Calculated properties

DFT-r2SCAN gives Y3AuCu2 (P4/mmm) a N(E) within ~0.2 eV of EF of 0.546 states/eV per atom, a direction-averaged Drude plasma frequency of 5.001 eV, a Drude plasma frequency for light polarized in the basal plane of 5.184 eV, a Drude plasma energy ħω_p along the c axis of 4.614 eV, a ⟨ρλ⟩ (orientational average) of 12.35 10⁻¹⁶ Ω m² and a ρ0λ within the basal plane of 11.30 10⁻¹⁶ Ω m².
DFT-PBEsol predicts that SrFe2C2 (I4/mmm) has a N(E) within ~0.2 eV of EF of 0.553 states/eV per atom, a Voigt–Reuss–Hill shear modulus of 80.64 GPa, a Young's modulus (Voigt–Reuss–Hill average) of 201.7 GPa, a single-crystal elastic constant C11 of 328.0 GPa, a single-crystal elastic constant C12 of 102.9 GPa and a single-crystal elastic constant C13 of 57.65 GPa.
DFT (LDA) predicts that HfNiRhIn (F-43m) has a N(E) within ~0.2 eV of EF of 0.678 states/eV per atom and a mean magnitude of the group velocity on the Fermi surface of 4.164 10⁵ m/s.
DFT (LDA) gives Ca3PdAl3Ge2 (P-62m) (remark: doubtful) a N(E) within ~0.2 eV of EF of 0.395 states/eV per atom.
DFT-PBEsol predicts that YZrAl6 (P-6m2) has a N(E) within ~0.2 eV of EF of 0.236 states/eV per atom.
v2-sregTM predicts that AgInAu2 (Pmm2) has a N(E) within ~0.2 eV of EF of 0.337 states/eV per atom and a mean magnitude of the group velocity on the Fermi surface of 9.973 10⁵ m/s.
DFT (LDA) predicts that BaIr2Si2 (I4/mmm) (in the unit cell of BaCo2Si2) has a N(E) within ~0.2 eV of EF of 0.333 states/eV per atom.
vdW-DF2 gives NiSi2 (Fm-3m) (+1% uniaxial strain along [110]) a N(E) within ~0.2 eV of EF of 0.330 states/eV per atom, a mean magnitude of the group velocity on the Fermi surface of 7.331 10⁵ m/s, an E(ε) − E(0) of 0.407 meV atom⁻¹ and an applied uniaxial stress (σ > 0 for tension) of 0.981 GPa.
DFT-r2SCAN predicts that AgCu2Al (Ama2) has a N(E) within ~0.2 eV of EF of 0.295 states/eV per atom.
rSCAN gives Y2CuGa (Fm-3m) a N(E) within ~0.2 eV of EF of 0.630 states/eV per atom and a mean magnitude of the group velocity on the Fermi surface of 3.125 10⁵ m/s.
r2SCAN+rVV10 gives Ga2Se2Te (R-3m) (biaxially strained by +1% in the (0001) plane) a N(E) within ~0.2 eV of EF of 0.268 states/eV per atom, an E(ε) − E(0) of 2.132 meV atom⁻¹ and an average in-plane normal stress (+ tensile, − compressive) of 1.395 GPa.
DFT-PBEsol gives Co2NiAl3 (P4/mmm) (in the unit cell of Co2PtAl3) a N(E) within ~0.2 eV of EF of 0.404 states/eV per atom.
WC gives ZrCu2In (Fm-3m) (at p = 8 GPa) a N(E) within ~0.2 eV of EF of 0.310 states/eV per atom and a mean magnitude of the group velocity on the Fermi surface of 7.197 10⁵ m/s.
TPSS predicts that CaZnBi (I4/mmm) has a N(E) within ~0.2 eV of EF of 0.289 states/eV per atom.
optB86b-vdW gives Zr2TiSe4Te2 (C2/m) a N(E) within ~0.2 eV of EF of 0.275 states/eV per atom.
MS2 gives ScCuGa2 (R-3m) a N(E) within ~0.2 eV of EF of 0.382 states/eV per atom and a mean magnitude of the group velocity on the Fermi surface of 6.590 10⁵ m/s.